Compound & Theory & Compression modulus [GPa] & experiment \\
\hline
diamond (carbon) & PBEsol & 454 & bulk modulus = 443 GPa (diamond, 298 K) \\